Calculated properties

NaGeP (P63mc) by HISS -> calculated smallest direct gap 2.269 eV
rhombohedral BaBiO3 (R-3), (11-20) surface, 6.2 Å film by r2SCAN -> calculated smallest direct gap 1.351 eV
orthorhombic Al2GaAs3(0 1 0) slab (No. 31), 12.1 Å film by PBEsol+D3(BJ) -> calculated smallest direct gap 1.313 eV
CsTlF2 (C2/m), (001) surface, 10.8 Å film by r2SCAN -> calculated smallest direct gap 4.246 eV
monoclinic SnIn2Br2I2(1 1 0) slab (No. 12), 12.4 Å film by HSE06 -> calculated smallest direct gap 2.472 eV
trigonal Ca3STe2(11-20) slab (No. 164), 6.4 Å film by PBEsol -> calculated smallest direct gap 1.120 eV
orthorhombic SiGe(1 0 0) slab (No. 69), 13.7 Å film, hydrogen-capped by HSEsol -> calculated smallest direct gap 1.407 eV
InAlSe2 (C2/c), (010) surface, 12.1 Å film by r2SCAN -> calculated smallest direct gap 0.851 eV
tetragonal AgKC2 (No. 123) by HSE06 -> calculated smallest direct gap 3.636 eV
monoclinic RbBS3(0 0 1) slab (No. 14), 11.2 Å film by HSE06 -> calculated smallest direct gap 3.322 eV
trigonal Sn2PbSe2Te(11-20) slab (No. 156), 4.3 Å film by MS-B86bl -> calculated smallest direct gap 1.488 eV
rhombohedral Zn2HgS2Se(11-20) slab (No. 160), 3.9 Å film by LDA -> calculated smallest direct gap 2.579 eV
orthorhombic ZnHg2O3(1 0 0) slab (No. 36), 10.5 Å film by r2SCAN+D3(BJ) -> calculated smallest direct gap 0.633 eV
tetragonal NbN(1 1 0) slab (No. 109), 6.1 Å film by HSE06 -> calculated smallest direct gap 0.660 eV
rhombohedral SnPb4S5(11-20) slab (No. 166), 6.2 Å film by HSE06 -> calculated smallest direct gap 0.889 eV
monoclinic Pt2TiHfSe8 (No. 5), 2D sheet, 2 layers by HSE06+D3(BJ) -> calculated smallest direct gap 1.382 eV